Simulation summary

| Formula | Symmetry | Functional | ε1 at 633 nm | Imaginary part of the dielectric function at 633 nm |
|---|---|---|---|---|
| TiTaNb3 | C2/m | r2SCAN meta-GGA | -4.4 | 13 |
| YCu6Ga6 | Immm | r2SCAN meta-GGA | -2.9 | 26 |
| La3Se5 | P63/mcm | r2SCAN+rVV10 | 8.1 | 0.75 |
| Mg6Rh2Cu | P-3m1 | r2SCAN meta-GGA | -4.0 | 13 |
| Zr2IrSi2 | P4/mbm | r2SCAN meta-GGA | 17 | 21 |
| AuSn3Te4 | R3m | r2SCAN+rVV10 | 12 | 39 |
| LaCuAl | Pnma | r2SCAN meta-GGA | 0.45 | 23 |
| Mg2NiSn2 | I41/amd | r2SCAN meta-GGA | -11 | 13 |